Simulation summary

Pb₃Ge₅ (Amm2), +2.25% equibiaxial strain in (010) by DFT (LDA) -> minimum optical phonon frequency ω_min at the Γ point (imaginary modes negative) 30.65 cm-1